DFT results

We ran evGW@r2SCAN on Y2TeSe2 (C2/m, No. 12) and found that its calculated band gap is 2.0 eV. When Ba3SrAu2O (Immm, No. 71) is calculated with PBEsol, the calculated band gap is 0.0 eV. When Rb2CdZn2S4 (C2/m, No. 12) is calculated with HSE06, the calculated band gap is 2.8 eV. We ran HSE06 on Mg2HgSe2Te (Cmc2_1, No. 36) and found that its calculated band gap is 2.2 eV. We ran HSE06 on a (001) slab of InGa2AlS6 (C2/c, No. 15) (12.4-Å-thick slab) and found that its calculated band gap is 2.6 eV. We ran HISS on ScZn2Ga2 (I4/mmm, No. 139) and found that its calculated band gap is 0.0 eV. We ran r2SCAN on a (001) slab of NbWMo2C2 (P2_1, No. 4) (6.1-Å-thick slab) and found that its calculated band gap is 0.0 eV. When Hf4MnRh3 (P4/mmm, No. 123) is calculated with HSE06, the calculated band gap is 0.0 eV. When Sc2Ni3Zn (P6_3/mmc, No. 194) is calculated with HSE06, the calculated band gap is 0.0 eV. When a (110) slab of MoGaO4 (I4_1md, No. 109) (4.6-Å-thick slab) is calculated with HSE06, the calculated band gap is 1.2 eV. We ran HSE06 on the (110) surface of MgPdAuZn (F-43m) (13.3 Å film) and found that its calculated band gap is 0.0 eV. When a (001) slab of CaNiGa4 (Pmma, No. 51) (20.5-Å-thick slab) is calculated with HSE06, the calculated band gap is 0.0 eV.